{"compound": "trigonal Al₂Cu", "space_group": "P-3m1", "system": "(0001) facet, 12.4 Å thick film", "method": "optB88-vdW", "electron work function [eV]": 4.39}